V_N-B_Si in beta-Si3N4 (charge state 0, Cs symmetry) was studied in r2SCAN, where its average distance between the defect B atom and 3 neighboring N atoms equals 1.491 Å and its total spin moment m_spin equals 0 Bohr magnetons.